At the PBEsol ΔSCF on r²SCAN+rVV10 geometries level, a Cl atom (in Cl2OS; bonded to S; Cl-S 2.43 Å) of reacted SOCl2 (turned into CH3Cl2OS (with CH3 from the slab, on Si)) on α-cristobalite SiO2(101) with 2.4 OSiMe3 and 2.4 OH per nm² (coverage 0.61 per nm²) (remark: its lab check passed, but had no case like this; one of several forms of this termination; other products may be lower) shows a BE(Cl 2p3/2) relative to E$_{vac}$ of the surface prior to adsorption (single-line experimental calibration) of 202.08 eV.